DFT results

* AuMoZr2 [Fm-3m]: DFT (PBEsol) volume 18.5 Å³ per atom
* ordered Si0.5Ge0.5SSe [P1]: PET-OMat-S (machine-learned potential) highest zone-centre vibration of the computed cell 506.3 cm⁻¹, energy of mixing from GeSSe and SiSSe in the Cc structure -4.688 meV/atom